Calculated properties

According to MACE-MPA-0 (machine-learned potential), monoclinic CoTaNbO6 (Cm, #8) (remark: doubtful: the cell and its end members may not have kept one structure) has an energy of mixing from CoTa2O6 and CoNb2O6 in the C2/m structure of -1.855 meV/atom.